An In atom (bonded to 5 O at 2.05 to 2.26 Å) in a-InGaZnO4 (low density, 4.75 g/cc) (sample 1, generated by quenching, no defect introduced) was studied in r2SCAN (remark: such values missed their lab check, which had only other elements; a learned potential made the glass), where its ¹¹⁵In NQCC (C_Q) equals 390 MHz and its electric field gradient asymmetry parameter equals 0.48.